InGaZnO4 in the amorphous phase, O atom (bonded to 1 In and 2 Ga; 2.61 Å from the defect) at interstitial H (charge -1; as a hydroxyl; nearest metals Ga at 2.3 Å, In at 2.4 Å, Ga at 2.4 Å, Ga at 2.6 Å and In at 3.0 Å) | HSE06 on r²SCAN geometries (remark: such values missed their lab check; a learned potential made the glass; metals trap two of the electrons, and in HSE06 such forms are almost never as stable as charge +1; includes a lasting rearrangement of the glass) | oxygen-17 quadrupolar coupling C_Q: 4.90 MHz